{"formula": "clean GaAs(110) slab", "case": "surface Ga atom (bonded to 3 As, and to Cl of the adsorbate; 0.4 Å below the adsorbate-free surface's top heavy atom; one of 2 alike) beside intact adsorbed TiCl4, adsorbed at an areal density of 0.74/nm²", "xc": "r2SCAN on r2SCAN+rVV10 geometries", "ground-state Bader charge of Ga [e]": 0.83, "Bader atomic charge q(Ga) in the core-hole final state, hole charge counted [e]": 0.79}
{"formula": "hydrogen interstitial defect in a-In-Sc-O, In/Sc = 5/1", "xc": "DFT-r2SCAN", "remark": "a learned potential made the glass; probably too shallow; leaves out levels buried in the valence band", "SD over sites of the filled KS level of H, q = -1 [eV]": 0.20}
{"formula": "(CH3)2NNH2 adsorbed on Mo(110) precovered with 10.7 NH per nm²", "case": "1.12 nm² cell", "xc": "r2SCAN+rVV10//rev-vdW-DF2", "remark": "the same calculation in rev-vdW-DF2 missed its lab check on clean surfaces", "surface binding energy of the adsorbate, E_b (negative if bound) [eV]": -0.67}
{"formula": "gas-phase dissociative ionization e⁻ + Mo(CO)5(NMe3) → Mo(CO)4(NMe3) + CO⁺ + 2 e⁻", "xc": "PBE0-D3(BJ)//ωB97X-D3(BJ)", "remark": "not checked against measurements", "thermochemical reaction threshold ΔE(0 K) [eV]": 15.55}
{"formula": "the reaction Rh(EtCp)* → Rh* + (EtCp)* on Rh(100)", "xc": "optB88-vdW//rev-vdW-DF2", "remark": "this method puts whole depositions too far uphill", "reaction energy with each species adsorbed separately [eV]": -0.24}
{"formula": "cubic zinc selenide ZnSe", "sg": "F-43m", "case": "V_Zn at the Zn core of the 30° Shockley partial dislocation, Burgers vector 1/6⟨112⟩, line along ⟨110⟩, glide plane (111), core structure: glide set, unreconstructed, one defect per 16.0 Å of line", "xc": "dielectric-dependent r2SCAN hybrid on r2SCAN geometries", "remark": "the same calculation in r2SCAN missed its lab check in Si; includes the potential of a charged line, which depends on the cell", "defect–dislocation interaction energy at defect charge q = -2, with attraction counted as positive [eV]": 1.83}
{"formula": "O_i near the interfaces of the Hf0.5Zr0.5O2/SiO2/Si(001) stack", "case": "0.1 Å into the amorphous Hf0.5Zr0.5O2 from interface 2, the first interface of SiO2 with Hf0.5Zr0.5O2, bonded to 1 Si + 2 Zr at charge 0, bonded to 1 Si + 2 Zr at charge -2, Fermi level at the VBM of Si, against O2 molecules", "xc": "DFT-r2SCAN", "remark": "one site in one model; the defect moves or rebonds away from this site; its depth differs with its charge; not checked against measurements", "E^f (q = -2) [eV]": -2.80}
{"formula": "cubic potassium tantalum oxide KTaO3", "sg": "Pm-3m", "case": "cubic perovskite, ideal tensile test along [110], cell free to relax under zero stress in the other components", "xc": "DFT-r2SCAN", "remark": "run without spin, though a magnetic state lies lower at the highest stress; past the first instability in r2SCAN", "transverse strain ε_⊥ orthogonal to [001] and the load under an applied tensile strain of 45% [%]": -4.8}
{"formula": "CoSi2", "sg": "Fm-3m", "case": "cleavage through a sheet of interstitial O in the (111) plane, fluorite-type structure, 2.05 O per nm² or 1 per 4 primitive cells of the plane, neutral cell, cut between atomic planes 1.53 Å apart, with Si outermost on both sides", "xc": "DFT-r2SCAN", "remark": "not checked against measurements", "change in relaxed ideal work of fracture per O atom (energy at the new surface minus that in the bulk, negative if embrittling) [eV]": -1.49, "relative change in relaxed work of separation with respect to the pure crystal [%]": -14.5, "relaxed work of separation W_sep (both surfaces combined) [J/m2]": 2.87}
{"formula": "the reaction IrCl(CO)3* → Ir(CO)3* + Cl* on Al/Ir-terminated IrAl(110) precovered with 5.9 Cl per nm²", "case": "1.02 nm² cell", "xc": "RPBE//rev-vdW-DF2", "remark": "the layer rearranges into a higher form than its reference, and a lower one may exist; the barrier may be far too high, as the top wasn't joined to the reactant; no saddle, as the path falls straight to the products", "apparent activation energy along the proposed path, relative to the reactant in the gas phase [eV]": 0.59}
{"formula": "gas-phase reaction VMe4 → VMe3 + Me", "xc": "a collision-limit estimate on r2SCAN-D4//PBE0-D3(BJ)", "remark": "not checked against measurements", "upper-limit estimate of log10(k_∞ / s⁻¹) at T = 300 °C": -2.6, "upper-limit estimate of log10(k_∞ / s⁻¹) at T = 400 °C": 0.4}
{"formula": "tetragonal TiAl3 intermetallic", "sg": "I4/mmm", "case": "(101)-oriented surface, D0₂₂, stepped cleavage, slab 17.4 Å thick, 5.06 Å × 7.40 Å oblique cell (73°), Al lying 0.75 Å under the outermost atom", "xc": "DFT-r2SCAN", "remark": "r2SCAN probably overstates the clean faces' magnetism", "Bader charge [e]": -0.30, "nearest-neighbour Al-Al distance [Å]": 2.605, "local magnetic moment [μB]": 0.00}
{"formula": "the reaction (CH3)3CNH2* → CH3C(CH2)(CH3)NH2* + H* on Ru(0001) precovered with 3.1 Me-amd per nm²", "case": "1.59 nm² cell, Me-amd: N,N'-dimethylacetamidinate", "xc": "harmonic transition-state theory on RPBE//rev-vdW-DF2", "remark": "may be too fast, as any rise to the separated fragments isn't counted; the reactant is unbound in this method, so this means little", "log10(k_f/s⁻¹) at 200 °C": -23.8, "log10(k_f/s⁻¹) at 300 °C": -17.9, "log10(k_f/s⁻¹) at 400 °C": -13.7}
{"formula": "single B adatom on monolayer h-BN", "xc": "transition-state theory on PBEsol with r2SCAN+rVV10's prefactor", "remark": "the same calculation in r2SCAN+rVV10 missed its lab check on barriers", "rate constant k_hop(25 °C) per path, easiest direction [s⁻¹]": 2.3e+08, "rate constant k_hop(100 °C) per path, easiest direction [s⁻¹]": 2.1e+09, "rate constant k_hop(250 °C) per path, easiest direction [s⁻¹]": 2.7e+10, "rate constant k_hop(400 °C) per path, easiest direction [s⁻¹]": 1.1e+11}
{"formula": "perovskite PbTiO3:Zr (2 Zr_Ti per 8 f.u.)", "case": "one SQS supercell relaxed to zero stress, P4mm symmetry", "xc": "r2SCAN+rVV10", "remark": "not checked against measurements; functionals give different forms of the perovskite cell", "⟨Pb–X⟩ bond length [Å]": 2.626, "min. Pb bond length [Å]": 2.491, "effective coordination number (ECoN) of Pb": 7.5, "maximum atomic displacement of Pb relative to its ideal position [Å]": 0.55, "⟨Zr–X⟩ bond length [Å]": 2.071, "min. Zr bond length [Å]": 1.973}
{"formula": "MeOH adsorbed on fluorinated α-Al2O3(1-102), with 8.2 terminal F and 8.2 bridging F per nm²", "case": "not dissociated, surface concentration 0.82E14 cm-2", "xc": "r2SCAN+rVV10", "remark": "the surface is metastable, as it has a lower form; a bond of the surface opens", "surface distortion energy [eV]": 1.01, "E_def(adsorbate) [eV]": 0.10, "interaction energy of the deformed adsorbate and surface [eV]": -3.32, "nonlocal dispersion contribution to the adsorption energy [eV]": -0.15, "adsorption-induced change in zero-point energy [eV]": 0.10, "highest harmonic vibrational frequency of the adsorbate [cm⁻¹]": 3200}